Calculated properties

GGA-PBE gives FeNiAl2 in Fm-3m a total magnetic moment per atom of 0.08 Bohr magnetons per atom. GGA-PBEsol predicts that FeCoB2 (100) in Pmn2_1 (4.5 Å film) has a total magnetic moment per atom of 0.35 Bohr magnetons per atom. DFT-LDA gives CoPd (10-10) in P-3m1 (4.5 Å film) a total magnetic moment per atom of 1.07 Bohr magnetons per atom. DFT-LDA predicts that the (001) surface of MnGe in P213 (9.2 Å film) has a total magnetic moment per atom of 0.79 Bohr magnetons per atom.